DFT results

Task: estimate the PBEsol on rescaled r2SCAN geometries (VASP) result for platinum on an aluminum site at a coherent twin boundary (CTB) on (111) in Al in Fm-3m (remark: not checked against measurements).
Answer: segregation energy at the site closest to the fault plane (negative = bound) 0.000 eV and E_seg at the most stable site near the fault, negative for binding -0.029 eV

Q: What does RPBE on rescaled rev-vdW-DF2 geometries give for Ag in place of one Si atom 2.7 Å below the Si-terminated IrSi(011) surface (axes b < a < c) (remark: the same calculation in rev-vdW-DF2 missed its lab check on pure metals; reference state: a whole plane shifted sideways, so it may depend on the slab's size)?
A: The segregation energy ΔE_seg referenced to a like site 4.5 Å beneath the surface (negative values favour this site) is 0.00 eV.

Task: estimate the DFT (r2SCAN) result for arsenic on the ruthenium sublattice at the γ_us configuration for (0001) slip by 1/3[1-100] in Ru in P6_3/mmc (remark: not checked against measurements; the reference site may not be converged).
Answer: segregation energy at the site closest to the fault plane (negative = bound) -0.719 eV and change in fault energy per 1% of sites, estimated for a dilute random solid solution -30.2 mJ/m²

Q: What does DFT (r2SCAN) give for C interstitial at the (111) ISF in Cu in Fm-3m (remark: not checked against measurements)?
A: The segregation energy at the lowest-energy site in the fault (negative = bound) is -0.210 eV.

Q: What does PBEsol on rescaled r2SCAN geometries (VASP) give for B_Si at the (0001) double Shockley stacking fault (2SSF) of type (6,2) in SiC in P6_3mc (4H, Zhdanov sequence towards the Si face, q = -1) (remark: not checked against measurements; uncertain by about 0.01 eV from the potential step across the fault)?
A: The segregation energy (on the site nearest the fault plane, negative if bound, from the bulk's hexagonal site, from the side of the polar fault on which the guest's energy is lower) is 0.182 eV and the segregation energy (on the lowest site near the fault, negative if bound, from the bulk's hexagonal site, from the side of the polar fault on which the guest's energy is lower) is 0.057 eV.

Task: estimate the BEEF-vdW on rescaled rev-vdW-DF2 geometries result for F in place of one Ta atom 0.6 Å below the N-terminated ε-TaN(10-11) surface (F relaxes off the site) (remark: the same calculation in rev-vdW-DF2 missed its lab check on pure metals; metastable, as the impurity lies over 1 eV lower away from the site; reference state: metastable, as a structure with a displaced host atom lies lower).
Answer: segregation energy ΔE_seg referenced to a like site 3.7 Å beneath the surface (negative values favour this site) -3.51 eV

Task: estimate the rev-vdW-DF2 result for Nb in place of one Si atom in the top plane of the Co/Si-terminated CoSi(100) surface (remark: this method missed its lab check on pure metals).
Answer: segregation energy ΔE_seg referenced to a like site 4.4 Å beneath the surface (negative values favour this site) -0.35 eV

Q: What does r2SCAN (VASP) give for indium on a boron site at a coherent twin boundary (CTB) on (111) in BP in F-43m (rotational twin, charge state 0) (remark: not checked against measurements)?
A: The segregation energy at the site closest to the fault plane (negative = bound) is -0.192 eV and the change in the fault energy per 1% of sites (of the B sites, estimated for a dilute random solution) is -0.6 mJ/m².